PET-OMat-S (machine-learned potential) gives SrPb₅S₆ (C2/m) an incompressibility of 51 GPa.
r2SCAN predicts that Mn₄HgSTe₄ (R3m) (remark: not the ground state) has a highest spin moment of any atom of 4.626 μB.
r2SCAN predicts that Cu₂HgGeTe₂SSe (Cm) (under uniaxial strain of +2.4% in the [001] direction) has a volume of 25.3 Å^3/atom.
DD-RSH-CAM predicts that indium monochloride (InCl) (Cmcm) (+1.5% biaxial strain in (001), no Poisson relaxation) has a computed smallest valence-to-conduction band gap at the same k-point of 2.301 eV.
r2SCAN predicts that Cd3Al2GaSb3Te3 (Cm) has a computed VBM–CBM gap of 1.04 eV.
PBEsol gives Ga₅NP₃As (Imm2) (remark: without LO-TO splitting) a highest optical phonon frequency at Γ of 449 cm^-1.
PBEsol predicts that BaSrPt₂O₆ (Amm2) has a lowest zone-center optical phonon frequency (negative if imaginary) of 87.78 cm^-1.
r2SCAN+D3(BJ)-ATM gives CuGaC₄PN₃ (R3m) a direction-averaged optical dielectric constant of 2.887, a long-wavelength index of refraction (isotropic average) of 1.699 and a refractive index difference ne − no of 0.241.